- InGaZnO4 quenched into the amorphous state at 270 K ps⁻¹, O atom (bonded to 1 In, 2 Ga and 1 Zn; 3.96 Å from the defect) at interstitial H (charge +1; as a hydroxyl; nearest metals Ga at 2.4 Å, In at 2.6 Å, In at 2.8 Å, Zn at 2.9 Å and Ga at 3.1 Å): HSE06 on r2SCAN geometries (remark: such values missed their lab check; a learned potential made the glass) ¹⁷O NMR quadrupolar coupling parameter C_Q -3.12 MHz